DFT results

unsupported 6-cation-layer (010) slab cleaved from ferroelectric o-ZrO₂ (Pca21), polar axis c, with 4 H2O taken up on each face per 27 Å² cell by one-shot HSE06 on r2SCAN+rVV10 orbitals and geometries (remark: not checked against measurements; the bare film is only metastable; some molecules are loosely bound and turn easily; sensitive to the arrangement of H) -> ionisation energy change ΔIE from the bare film (bulk band-edge reference, two-face average) 0.18 eV
unsupported 8-cation-layer (011) slab cleaved from ferroelectric o-HfO₂ (Pca21), polar axis c, with 3 H2O taken up on each face per 37 Å² cell by r2SCAN+rVV10 (remark: not checked against measurements; the bare film is only metastable; sensitive to the arrangement of H) -> ionisation energy change ΔIE from the bare film (bulk band-edge reference, two-face average) 0.33 eV
a free-standing (001) film of 3 cation layers cut from polar orthorhombic (Pca21) Hf0.5Zr0.5O2, polar axis c, Hf and Zr in alternate planes, with 2 H2O taken up on each face and 1 × (H⁺ taken off on the positive face and H⁺ added on the negative face) per 26 Å² cell by HSE06 on r2SCAN+rVV10 geometries (remark: not checked against measurements; the bare film is only metastable; sensitive to the arrangement of H) -> ionisation energy change ΔIE from the bare film (bulk band-edge reference, two-face average) -1.62 eV